Simulation summary

the aqueous conversion of [Ga(CH2N5)(CH3N5)(OH)2(H2O)] (trigonal bipyramidal, singlet, ligand bound by 2 ring N, protonated at ring N) to [Ga(CH3N5)2(OH)3] (trigonal bipyramidal, singlet, ligand bound by 2 ring N, protonated at ring N ×2) (balanced by liquid water; ligand, in any protonation state: 5-aminotetrazolate) was studied in PBE0-D3(BJ)/SMD//B3LYP-D4 with no outer waters (remark: not checked against measurements), where its standard Gibbs energy change at 25 °C equals 3.5 kJ/mol.

a metal-ferroelectric-metal stack of (111)-oriented Pca2_1 Hf0.5Zr0.5O2 and Ir(111) electrodes at zero bias (6 cation planes thick, ordered alloy, fcc Ir strained to fit the film, abrupt single-domain model, polarization counted from cubic fluorite, with 1 O removed for each outermost cation at its top interface, polarized toward the top interface, at the interface that the polarization points away from) was studied in r²SCAN+rVV10 (remark: not checked against measurements), where its distance from the film's outermost cations to the electrode's first plane equals 2.92 Å, its buckling of the electrode's first plane equals 0.14 Å, its Bader charge of the nearer half of the electrode equals 0.52 e/nm², its mean Bader charge of the film's outermost O equals -1.22 e and its greatest height of the film's O beyond its outermost cations equals 0.98 Å.